We ran HSE on the CaLa4Zn5 (110) surface (P4/mmm) (5.2-Å-thick slab) and found that its calculated band-gap energy is 0.00 eV.
We ran MS0 on the La2AgP2O (110) surface (C2/m) (12.1-Å-thick slab) and found that its calculated band-gap energy is 0.88 eV.
We ran HSE on the Sc6As5Se (010) surface (C2/m) (17.2-Å-thick slab) and found that its calculated band-gap energy is 0.00 eV.
We ran HSE on a (0001) thin film of AuCu2Sn4 (film thickness ~9 Å, plane indexed on the ordered lattice, Bi replacing the outermost Sn atoms) and found that its calculated band-gap energy is 0.00 eV.
We ran HSE on the KLiMgO2 (110) surface (C2/m) (9.5-Å-thick slab) and found that its calculated band-gap energy is 3.18 eV.
When Sc8S (P-62m) is calculated with r²SCAN, the calculated band-gap energy is 0.00 eV.
When the Pt2Pd2Sn (100) surface (C2/m) (9.4-Å-thick slab) is calculated with r²SCAN, the calculated band-gap energy is 0.00 eV.
When V3Mn2Co (P4/mmm) is calculated with GGA-PBEsol, the calculated band-gap energy is 0.00 eV.